Relaxed structures from a DFT study of interstitial Ir in SiC (P63mc); 4H polytype

They can include metastable forms, forms that only their symmetry keeps from distorting, and reference structures, such as a clean host or a free molecule. Many lattices were held, and may come from another functional. Learned potentials proposed many of the starting structures, and made any amorphous part.

A supercell with the defect (80 C, 1 Ir and 80 Si atoms, charge +1), relaxed in r2SCAN:
161
Lattice="-6.1558 10.6622 0 7.6948 -2.6655 -10.0772 -12.3116 -5.3311 0" pbc="T T T"
Si -3.068 -5.342 -10.057
Si 0.004 -5.331 -10.073
Si -4.618 -2.672 -10.067
Si -1.54 -2.665 -10.072
Si -6.157 0.001 -10.065
Si -3.075 -0.001 -10.07
Si 0.012 0.002 -10.061
Si 6.147 -0.015 -10.062
Si -4.614 2.668 -10.071
Si -1.533 2.674 -10.064
Si 4.612 2.661 -10.071
C 4.536 -2.622 -8.307
C -6.163 -5.336 -8.174
C -3.071 -5.33 -8.174
C -7.699 -2.67 -8.184
C -4.621 -2.668 -8.183
C -1.543 -2.662 -8.189
C 1.522 -2.659 -8.198
C -9.22 -0.008 -8.203
C -6.154 0.002 -8.181
C -3.08 -0.003 -8.187
C 0 0 -8.18
C 3.064 0.008 -8.197
C -10.773 2.693 -8.239
C -7.683 2.675 -8.206
C -4.615 2.668 -8.186
C -1.541 2.666 -8.179
C 1.531 2.658 -8.211
C -6.154 5.333 -8.187
C -3.081 5.334 -8.187
C -0.027 5.319 -8.244
Si -0.085 7.154 -7.77
Si -4.612 -6.216 -7.565
Si -6.161 -3.557 -7.556
Si -0.009 -3.551 -7.562
Si -3.077 -3.548 -7.557
Si -7.69 -0.894 -7.566
Si -4.617 -0.891 -7.556
Si -1.54 -0.887 -7.558
Si 1.534 -0.887 -7.559
Si 4.594 -0.884 -7.578
Si -9.217 1.782 -7.601
Si -6.152 1.78 -7.558
Si -3.081 1.771 -7.56
Si -0.001 1.776 -7.56
Si 3.068 1.778 -7.564
Si -7.688 4.443 -7.556
Si -4.618 4.445 -7.559
Si -1.545 4.439 -7.568
Si 1.539 4.431 -7.603
Si -3.1 7.118 -7.582
C -12.723 2 -5.956
Ir -11.143 1.105 -5.779
C -7.719 -6.18 -5.67
C -9.232 -3.563 -5.663
C -6.156 -3.556 -5.662
C -3.069 -3.52 -5.664
C -10.715 -1.003 -5.685
C -7.661 -0.909 -5.668
C -4.616 -0.897 -5.665
C -1.537 -0.883 -5.665
C 1.534 -0.89 -5.663
C -3.092 1.747 -5.668
C -9.097 1.789 -5.684
C -6.13 1.779 -5.661
C 0 1.769 -5.66
C -4.622 4.441 -5.666
C -1.603 4.372 -5.656
C -10.738 4.533 -5.656
C -7.684 4.45 -5.658
C -6.176 7.11 -5.667
C -3.145 7.104 -5.671
Si -6.166 -5.317 -5.031
Si -7.688 -2.682 -5.036
Si -4.621 -2.665 -5.039
Si -1.538 -2.65 -5.041
Si -9.13 -0.057 -4.969
Si -6.135 0 -5.04
Si -3.083 -0.018 -5.043
Si -0.002 -0.007 -5.04
Si 3.062 0.011 -5.035
Si -1.571 2.598 -5.034
Si 1.551 2.606 -5.012
Si -7.625 2.686 -5.012
Si -4.604 2.666 -5.042
Si -6.149 5.338 -5.04
Si -3.104 5.331 -5.031
Si -9.191 5.396 -5.034
Si -4.657 7.999 -5.039
Si -1.705 8.079 -5
Si -10.477 2.945 -4.822
Si -0.098 4.943 -4.823
C -4.621 -2.67 -3.155
C -6.158 -0.003 -3.158
C -3.083 -0.006 -3.159
C 0.003 -0.004 -3.152
C -4.609 2.669 -3.16
C -6.15 5.332 -3.154
C -7.693 8 -3.156
C -4.618 7.995 -3.15
C -9.23 -5.337 -3.149
C -10.769 -2.68 -3.129
C -7.694 -2.67 -3.149
C -9.217 -0.011 -3.119
C -1.54 2.649 -3.144
C -13.851 2.66 -3.135
C -7.679 2.671 -3.13
C -12.311 5.331 -3.147
C -9.222 5.341 -3.145
C -3.081 5.327 -3.146
C -12.334 -0.063 -3.031
C -10.73 2.712 -3.033
Si -10.766 -4.456 -2.514
Si -7.693 -4.443 -2.515
Si -9.227 -1.796 -2.495
Si -6.154 -1.779 -2.519
Si -3.083 -1.782 -2.533
Si -13.872 0.882 -2.491
Si -10.765 0.882 -2.512
Si -7.678 0.892 -2.499
Si -4.624 0.893 -2.54
Si -1.543 0.874 -2.525
Si -3.076 3.547 -2.513
Si -15.396 3.554 -2.504
Si -12.318 3.571 -2.493
Si -6.138 3.558 -2.514
Si -10.768 6.223 -2.514
Si -7.684 6.226 -2.524
Si -4.619 6.219 -2.517
Si -6.155 8.884 -2.522
Si -12.315 -1.839 -2.442
Si -9.182 3.587 -2.445
C -4.645 0.904 -0.667
C -10.76 -4.443 -0.632
C -12.311 -1.803 -0.576
C -9.233 -1.78 -0.611
C -6.157 -1.775 -0.625
C -13.854 0.888 -0.607
C -10.773 0.885 -0.62
C -7.699 0.893 -0.616
C -1.546 0.885 -0.641
C -15.387 3.555 -0.62
C -12.314 3.555 -0.609
C -9.215 3.564 -0.58
C -6.152 3.556 -0.629
C -3.075 3.551 -0.62
C -13.843 6.222 -0.627
C -10.769 6.218 -0.62
C -7.693 6.213 -0.641
C -4.616 6.216 -0.628
C -9.243 8.885 -0.648
C -6.155 8.883 -0.632
Si -3.118 0.016 -0.073
Si -6.161 0.004 -0.008
Si 0.007 0.009 -0.036
Si -4.622 2.667 -0.009
Si -15.379 5.334 -0.008
Si -6.157 5.327 -0.014
Si -10.773 7.998 -0.005
Si -7.705 7.986 -0.042
Si -4.614 7.992 -0.01
